Calculated properties

At the PBEsol level, a sheet of SnGeTe2Se2 shows a work function Φ of 5.17 eV.